First-principles data

crystal  space group  functional  formation energy [eV/atom]  measured
cubic yttrium(III) oxide  Ia-3  DFT-PBE  -3.6  formation enthalpy -1905 kJ/mol, or -3.949 eV/atom (C-type)
Ag1 Au1 Te4  P2/c  revTPSS  0.0  -
γ-CuTi-type ZrAg  -  SCAN  -0.2  -
double perovskite barium zinc tungstate  -  PBE0  -2.5  -
delta-erbium sesquisulfide  P21/m  BLYP  -2.2  -
iridium(IV) selenide  Pnma  LAK  -0.4  -
Ag1 As1 Se2  R-3m  rev-vdW-DF2  -0.1  Ag1 As1 Se2 (phase not stated): formation enthalpy -54.4 kJ/mol, or -0.141 eV/atom (298 K, EMF)
GdAs  Fm-3m  DFT-PBE  -1.5  formation enthalpy -74.4 kcal/mol, or -1.61 eV/atom (NaCl structure)